[hybrid DFT (HSE06)] cubic SrRuO3 (space group Pm-3m) (remark: doubtful): net spin moment = 0.4 Bohr magnetons per atom [experimental value: SrRuO3 (GdFeO3-type orthorhombic perovskite, Pnma): saturation moment per atom 0.32 μB (approximate)]
[PET-OMat-S (machine-learned potential)] Ti₂ZrBa₃O₉ (space group P4mm, No. 99), external pressure of 15 GPa: mean atomic volume = 13 Å³ per atom
[PBE0@PBE] Cd3SeTe2 (space group P3m1), +1% uniaxial strain along [1-100], other dimensions held: calculated lowest direct band-gap energy E_dir = 1.566 eV
[Stillinger-Weber (force field)] Hg2Cd2SeSTe2 (space group Pmm2), +0.5% biaxial strain in the (001) plane: mean atomic volume = 30 Å³ per atom
[DFT-PBE] Ni₂CuO₃ (space group Cmmm, No. 65): calculated band-gap energy = 0.0 eV
[DFT-PBEsol] AlGa₂InO₆ (space group R3, No. 146): elastic stiffness c33 = 314.3 GPa, elastic stiffness c44 = 77.72 GPa, νH = 0.309, longitudinal sound velocity vl (polycrystalline) = 7.250 km/s, polycrystalline shear wave velocity = 3.811 km/s, elastic Debye temperature θD = 585.9 K
[DFT (r2SCAN)] Mg3ZnCd2S3Se3 (space group Cm), +3% uniaxial strain along [010]: mean atomic volume = 25 Å³ per atom
[DFT (LDA)] TiRb₂F₆ (space group P3̄m1, No. 164): calculated lowest direct band-gap energy E_dir = 5.108 eV